DFT results

DFT (r2SCAN) run on silicon at the Σ5 (210)[001] symmetric tilt grain boundary in fcc rhodium, solute on the roomiest Rh site, 0.81 nm² of boundary per solute atom (remark: this method missed its lab check) finished: dopant or impurity segregation energy, bulk Rh substitutional site as zero (negative if trapped) = 0.46 eV